At the r2SCAN+rVV10 on rescaled r2SCAN geometries level, a phosphorus interstitial (Pᵢ) in Al in Fm3̄m, no. 225 (most stable site, P next to 6 Al, host Al displaced off the lattice sites, P taken from P2 gas) (remark: not checked against measurements) shows a solution energy without ZPE correction of 1.51 eV and an E_sol incl. r2SCAN ZPE of 1.54 eV. According to r2SCAN, a substitutional platinum impurity at the hafnium site (Pt_{Hf}) in HfC in Fm3̄m, no. 225 (rich limits set by the pure elements or spontaneous vacancies, ignoring other compounds) (remark: not checked against measurements) has a Pt impurity formation energy in the Hf-rich limit, referenced to bulk Pt of 4.40 eV and a Pt impurity formation energy in the C-rich limit, referenced to bulk Pt of 2.96 eV. At the r2SCAN+rVV10 on r2SCAN geometries level, an extra Ag atom in amorphous InGaZnO4 (charge +1, Fermi level at mid-gap, mean over cells' lowest sites) (remark: not checked against measurements; a learned potential made the glass) shows an E_sol vs. bulk Ag of -0.10 eV and a formation energy with μ_Ag set to the energy of an isolated Ag atom of -3.27 eV. At the RPBE on r2SCAN geometries level, a substitutional gold impurity at the tantalum site (Au_{Ta}) in TaN in P6̄2m, no. 189 (the lowest of the inequivalent sites) (remark: not checked against measurements; may not be converged with the cell's size) shows a solution energy of Au relative to bulk Au and bulk Ta of 4.82 eV. At the r2SCAN level, an interstitial Ni in organosilicate glass (SiCOH), CH3/Si = 1/3 (charge +1, Fermi level at mid-gap, mean over cells' lowest sites) (remark: not checked against measurements; the glass is a bond-switching model) shows an E_sol vs. bulk Ni of 2.68 eV and a formation energy with μ_Ni set to the energy of an isolated Ni atom of -1.91 eV. At the RPBE on r2SCAN geometries level, a substitutional platinum impurity at the nitrogen site (Pt_{N}) in Nb₂N in P3̄1m, no. 162 (the lowest of the inequivalent sites, rich limits set by the pure elements or spontaneous vacancies, ignoring other compounds) (remark: not checked against measurements) shows a Pt impurity formation energy in the Nb-rich limit, referenced to bulk Pt of 3.61 eV and a Pt impurity formation energy in the N-rich limit, referenced to bulk Pt of 6.05 eV. According to optB86b-vdW on r2SCAN geometries, substitutional gold on the nitrogen site in NbN in P-6m2, no. 187 (remark: not checked against measurements) has a heat of solution of gold (references: bulk Au, N₂) of 10.89 eV. At the optB86b-vdW on r2SCAN geometries level, interstitial Ir in Ti5Si3 in P63/mcm (remark: not checked against measurements) shows an E_sol(Ir) vs. bulk Ir of 0.47 eV. At the r2SCAN+rVV10 on r2SCAN geometries level, an extra Ta atom in amorphous Al2O3 (charge 0, mean over cells' lowest sites) (remark: not checked against measurements; a learned potential made the glass) shows an E_sol vs. bulk Ta of 4.26 eV and a formation energy with μ_Ta set to the energy of an isolated Ta atom of -4.05 eV. According to optB86b-vdW on r2SCAN geometries, Be on C's site in Mo2C in Pbcn (remark: not checked against measurements) has a solution energy of Be relative to bulk Be and diamond of 2.01 eV. At the r2SCAN level, a germanium interstitial (Geᵢ) in V₂N in P3̄1m, no. 162 (remark: not checked against measurements) shows an E_sol(Ge) vs. bulk Ge of 4.87 eV. At the PBEsol on r2SCAN geometries level, Pt on Al's site in AuAl2 in Fm-3m (rich limits set by the pure elements or spontaneous vacancies, ignoring other compounds) (remark: not checked against measurements) shows a Pt impurity formation energy in the Au-rich limit, referenced to bulk Pt of -0.13 eV and a Pt impurity formation energy in the Al-rich limit, referenced to bulk Pt of 0.55 eV. At the r2SCAN level, a substitutional silver impurity at the osmium site (Ag_{Os}) in OsAl in Pm3̄m, no. 221 (rich limits set by the pure elements or spontaneous vacancies, ignoring other compounds) (remark: not checked against measurements) shows an Ag impurity formation energy in the Os-rich limit, referenced to bulk Ag of 0.54 eV and an Ag impurity formation energy in the Al-rich limit, referenced to bulk Ag of -0.35 eV. According to PBEsol on r2SCAN geometries, a substitutional calcium impurity at the rhodium site (Ca_{Rh}) in RhAl in Pm3̄m, no. 221 (remark: not checked against measurements; may not be converged with the cell's size) has a solution energy of Ca relative to bulk Ca and bulk Rh of 4.01 eV. According to optB86b-vdW on r2SCAN geometries, a substitutional potassium impurity at the silicon site (K_{Si}) in TiSi₂ in Cmcm, no. 63 (the lowest of the inequivalent sites) (remark: not checked against measurements) has a solution energy of K relative to bulk K and bulk Si of 5.06 eV. According to PBEsol on r2SCAN geometries, interstitial Cr in TiN in Fm-3m (remark: not checked against measurements) has an E_sol(Cr) vs. bulk Cr of 7.52 eV. At the r2SCAN on r2SCAN+rVV10 geometries level, one H2 molecule in Hf₂Si₂O₅N₂ (amorphous) (at one cell's lowest site, centred 2.58 Å from the nearest atom of the undisturbed glass, closest contact H to O 2.39 Å) (remark: not checked against measurements; a learned potential made the glass) shows an E_sol (vs. free gas, < 0 if bound) of 0.11 eV. According to optB86b-vdW on r2SCAN geometries, a substitutional rhenium impurity at the tantalum site (Re_{Ta}) in Ta₂AlC in P6₃/mmc, no. 194 (remark: not checked against measurements) has a solution energy of Re relative to bulk Re and bulk Ta of 1.49 eV. At the PBEsol on r2SCAN geometries level, an extra Ag atom in amorphous Zr2Al2O7 (charge -1, Fermi level at mid-gap, mean over cells' lowest sites) (remark: not checked against measurements; a learned potential made the glass; charge or spin leaves the guest in some cells) shows an E_sol vs. bulk Ag of 3.85 eV and a formation energy with μ_Ag set to the energy of an isolated Ag atom of 0.76 eV. According to r2SCAN+rVV10 on r2SCAN geometries, an extra Li atom in amorphous HfAl2O5 (charge +1, Fermi level at mid-gap, mean over cells' lowest sites) (remark: not checked against measurements; a learned potential made the glass; the glass settled further in some cells) has an E_sol vs. bulk Li of -2.49 eV and a formation energy with μ_Li set to the energy of an isolated Li atom of -4.11 eV. At the PBEsol on r2SCAN geometries level, In on C's site in WC in P-6m2 (remark: not checked against measurements) shows a solution energy of In relative to bulk In and diamond of 10.76 eV. At the r2SCAN+rVV10 on r2SCAN geometries level, Co interstitial in a-As₂Se₃ (charge +2, Fermi level at mid-gap, mean over cells' lowest sites) (remark: not checked against measurements; a learned potential made the glass; the guest binds to a flaw of the glass in some cells) shows an E_sol vs. bulk Co of 0.74 eV and a formation energy with μ_Co set to the energy of an isolated Co atom of -4.15 eV. At the PBEsol on r2SCAN geometries level, niobium interstitial in hydrogenated silicon nitride glass (SiN:H), 20 at.% hydrogen (charge +3, Fermi level at mid-gap, mean over cells' lowest sites) (remark: not checked against measurements; the glass is a bond-switching model; the guest binds to a flaw of the glass in some cells; this method may prefer other sites) shows an E_sol vs. bulk Nb of 4.05 eV and a formation energy with μ_Nb set to the energy of an isolated Nb atom of -3.65 eV. At the optB86b-vdW on r2SCAN geometries level, a substitutional indium impurity at the tantalum site (In_{Ta}) in Ta₄N₅ in I4/m, no. 87 (remark: not checked against measurements) shows a solution energy of In relative to bulk In and bulk Ta of 4.78 eV. According to DD-PBE0 on r2SCAN geometries, an extra Co atom in amorphous Sc2O3 (charge 0, mean over cells' lowest sites) (remark: not checked against measurements; a learned potential made the glass) has a formation energy with μ_Co set to the energy of an isolated Co atom of -1.37 eV. According to PBEsol on r2SCAN geometries, an extra Ag atom in amorphous AlN (charge -1, Fermi level at mid-gap, mean over cells' lowest sites) (remark: not checked against measurements; a learned potential made the glass) has an E_sol vs. bulk Ag of 2.54 eV and a formation energy with μ_Ag set to the energy of an isolated Ag atom of -0.55 eV. At the optB86b-vdW on r2SCAN geometries level, a substitutional silver impurity at the carbon site (Ag_{C}) in V₂AlC in P6₃/mmc, no. 194 (remark: not checked against measurements) shows a solution energy of Ag relative to bulk Ag and diamond of 7.81 eV. According to optB86b-vdW on r2SCAN geometries, Mg on Ir's site in IrSi in Pnma (remark: not checked against measurements) has a solution energy of Mg relative to bulk Mg and bulk Ir of 0.54 eV. At the optB86b-vdW on r2SCAN geometries level, a substitutional rhenium impurity at the aluminum site (Re_{Al}) in Mo₃Al in Pm3̄n, no. 223 (remark: not checked against measurements) shows a solution energy of Re relative to bulk Re and bulk Al of 1.53 eV. At the r2SCAN level, a substitutional zinc impurity at the tungsten site (Zn_{W}) in W₂C in P3̄1m, no. 162 (remark: not checked against measurements) shows a solution energy of Zn relative to bulk Zn and bulk W of 1.14 eV. At the RPBE on r2SCAN geometries level, a substitutional zinc impurity at the ruthenium site (Zn_{Ru}) in RuSi in Pm3̄m, no. 221 (remark: not checked against measurements) shows a solution energy of Zn relative to bulk Zn and bulk Ru of 3.18 eV. At the r2SCAN level, Zr interstitial in a-Ta₇₅Si₂₅ (relaxed from the largest voids, mean over sites) (remark: not checked against measurements; a learned potential made the glass) shows an E_sol vs. bulk Zr of 1.63 eV.